DFT results

| Crystal | Symmetry | System | Functional | Result |
|---|---|---|---|---|
| Ag7Cu | I4/mmm | - | DFT (PBEsol) | shear modulus (VRH average) 36.08 GPa; Young's modulus E in the Hill approximation 98.63 GPa; C11 146.2 GPa; C12 111.6 GPa; C13 111.4 GPa; C33 148.9 GPa |
| Ba2BiSb3O8 | Cm | - | r2SCAN+D3(BJ) | V/N 20.3 Å³/atom |
| Ba2ScNbO6 | Amm2 | -4.5% biaxial strain in the (010) plane | DFT-LDA | hole eff. mass (directional harmonic avg.) 0.806 mₑ |
| SrPdSn2 | Cmcm | - | HSEsol | lowest zone-centre optic mode frequency (negative when imaginary) 45.65 cm^-1 |
| CaLiGa3 | I-4m2 | uniaxial ε_[100] = -4.5%, ε_⊥ = 0 | DFT-LDA | electronic density of states near the Fermi level (within about 0.2 eV) 0.339 states/eV per atom; E(ε) − E(0) 11.99 meV atom⁻¹; uniaxial normal stress (compression negative) -4.598 GPa |
| MgZnGeSiAs4 | I-4 | -1.2% uniaxial strain along [110] | HSE06 hybrid DFT | calculated band gap 1.79 eV |
| LiH3N3C3Se3Cl | R3m | under an applied pressure of 2 GPa | r2SCAN+D3(BJ) | V/N 16.2 Å³/atom |
| Ba2Ag4InSn3 | P-4m2 | - | HSE03 | electronic density of states near the Fermi level (within about 0.2 eV) 0.435 states/eV per atom |